Computed values

ωB97M-V//ωB97X-D3(BJ) gives gaseous Ru(allyl)(CO)3 (name: (allyl)tricarbonylruthenium) a Ru 4d character of the excess-electron orbital in the relaxed anion of 43 %, a C 2p character of the excess-electron orbital in the relaxed anion of 30 %, a C 2s character of the excess-electron orbital in the relaxed anion of 10 %, an O 2p character of the excess-electron orbital in the relaxed anion of 9 %, an excess-electron orbital weight outside the occupied free-atom shells (relaxed anion) of 5 % and an excess-electron orbital RMS radius (optimised anion) of 1.9 Å.
ωB97M-V//ωB97X-D3(BJ) predicts that gaseous RuO2I (name: iododioxoruthenium) has a Ru 4d character of the excess-electron orbital in the relaxed anion of 61 %, an I 5p character of the excess-electron orbital in the relaxed anion of 23 %, an O 2p character of the excess-electron orbital in the relaxed anion of 14 % and an excess-electron orbital RMS radius (optimised anion) of 1.7 Å.
ωB97M-V//ωB97X-D3(BJ) predicts that gaseous Ru(PF3)4 (name: tetrakis(trifluorophosphine)ruthenium) has a Ru 4d character of the excess-electron orbital in the relaxed anion of 39 %, a P 3p character of the excess-electron orbital in the relaxed anion of 26 %, a P 3s character of the excess-electron orbital in the relaxed anion of 13 %, a F 2p character of the excess-electron orbital in the relaxed anion of 9 %, an excess-electron orbital weight outside the occupied free-atom shells (relaxed anion) of 8 % and an excess-electron orbital RMS radius (optimised anion) of 1.9 Å.
ωB97M-V//ωB97X-D3(BJ) gives gaseous RuMeCl2 (name: dichloro(methyl)ruthenium) a Ru 4d character of the excess-electron orbital in the relaxed anion of 78 %, a Ru 5s character of the excess-electron orbital in the relaxed anion of 10 %, a Cl 3p character of the excess-electron orbital in the relaxed anion of 9 % and an excess-electron orbital RMS radius (optimised anion) of 1.4 Å.